Simulation summary

r2SCAN meta-GGA run on monoclinic Al1 In1 Zr4 [Cm, No. 8] finished: ΔH_f = -0.37 eV per atom
SevenNet-0 (machine-learned potential) run on orthorhombic Co1 Cu5 Pd3 [Imm2, No. 44] finished: ΔH_f = -0.03 eV per atom
DFT-LDA run on SnZnHf2O6 [R3] (remark: doubtful: it includes the strain energy of another functional's geometry) finished: ΔH_f = -2.78 eV per atom
GGA-PBEsol run on Co5Al4Si [P4/mmm] finished: ΔH_f = -0.64 eV per atom
PET-OMat-S (machine-learned potential) run on La2Ge2Te7 [C2/m] finished: ΔH_f = -0.58 eV per atom
PET-OMat-S (machine-learned potential) run on monoclinic C1 Co2 Pb2 Y2 [C2/m, No. 12] finished: ΔH_f = -0.28 eV per atom
PET-OMAD-S (machine-learned potential) run on rhombohedral Al6 B1 P6 Sb1 [R3m, No. 160] finished: ΔH_f = -0.32 eV per atom
DFT-LDA run on Hf5PbSe8 [C2/m] (remark: doubtful: it includes the strain energy of another functional's geometry) finished: ΔH_f = -1.06 eV per atom
r2SCAN meta-GGA run on rhombohedral Bi1 Br6 In1 K2 [R3, No. 146] finished: ΔH_f = -1.41 eV per atom
r2SCAN meta-GGA run on Mo2CrN [P63/mmc] finished: ΔH_f = 0.07 eV per atom
r2SCAN meta-GGA run on orthorhombic Au1 Pt5 [Cmmm, No. 65] finished: ΔH_f = 0.04 eV per atom
GGA-PBEsol run on tetragonal Mn2 V1 [I4/mmm, No. 139] finished: ΔH_f = -0.14 eV per atom
HSE06 hybrid DFT run on trigonal Hf1 S8 Se2 Sn4 [P3m1, No. 156] (remark: doubtful: it includes the strain energy of another functional's geometry) finished: ΔH_f = -0.64 eV per atom
rSCAN run on tetragonal potassium pentafluoromanganate(III) [P4/mmm, No. 123] (remark: not the ground state; doubtful: it includes the strain energy of another functional's geometry) finished: ΔH_f = -3.01 eV per atom
r2SCAN meta-GGA run on tetragonal Co1 Hf1 Si2 V1 [I-4m2, No. 119] (remark: doubtful: it relaxed to a cell whose proportions differ from the given one's by over 8%) finished: ΔH_f = -0.03 eV per atom
HSE06 hybrid DFT run on trigonal S6 Se1 Te1 Zr4 [P3m1, No. 156] (remark: doubtful: it includes the strain energy of another functional's geometry) finished: ΔH_f = -1.61 eV per atom
PET-OMat-S (machine-learned potential) run on MnAg5 [Amm2] (remark: not the ground state) finished: ΔH_f = 0.10 eV per atom
DFT-LDA run on CdSn2O3 [P4mm] (remark: doubtful: it includes the strain energy of another functional's geometry) finished: ΔH_f = -1.26 eV per atom
WC run on tetragonal Pt1 Rh1 Sc1 Sn1 [I-4m2, No. 119] (remark: doubtful: it includes the strain energy of another functional's geometry) finished: ΔH_f = -0.89 eV per atom
GGA-PBEsol run on cubic Cs1 La1 O6 Ta2 [Fm-3m, No. 225] finished: ΔH_f = -2.75 eV per atom
DFT-LDA run on Ga4Te2SeS [R3m] finished: ΔH_f = -0.41 eV per atom
SCAN+rVV10 run on trigonal Mo1 Pt3 Se5 Te3 [P3m1, No. 156] (remark: doubtful: it includes the strain energy of another functional's geometry) finished: ΔH_f = -0.36 eV per atom
HSE06 hybrid DFT run on tetragonal Ag1 Ca1 Si2 Zn1 [I-4m2, No. 119] finished: ΔH_f = -0.30 eV per atom
GGA-PBEsol run on tetragonal Ba2 Co1 N1 Na1 [P4/mmm, No. 123] finished: ΔH_f = -0.20 eV per atom